compound	case	method	remark	(+2/0) charge transition level above the a-In2O3 VBM [eV]
O vacancy with 2 Al substituting for 2 neighboring Hf near the a-HfO2/a-In2O3 interface	0.0 Å into the amorphous HfO2 from interface 1	HSE06 hybrid DFT	one site in one model; the defect moves or rebonds away from this site; a nearby site is lower; a lower state of another sort isn't counted; this method missed its lab check	1.73